Computed values

| Crystal | Case | Theory | Remark | E(+2/0) − E_V, with E_V of amorphous ZrO2 [eV] |
|---|---|---|---|---|
| O vacancy near the amorphous ZrO2/amorphous SiO2 interface | at a depth of 0.3 Å in amorphous ZrO2 from interface 1, with 1 Si and 1 Zr nearest neighbors | TASK | one site in one model; a lower structure may be missing; the same calculation in HSE06 missed its lab check | 3.03 |
| O vacancy near the amorphous ZrO2/amorphous Al2O3 interface | at a depth of 0.3 Å in amorphous Al2O3 from interface 2, with 1 Al and 2 Zr nearest neighbors | HISS | one site in one model; the defect moves or rebonds away from this site; not converged with the cell's size; a lower structure may be missing; the same calculation in HSE06 missed its lab check | 5.24 |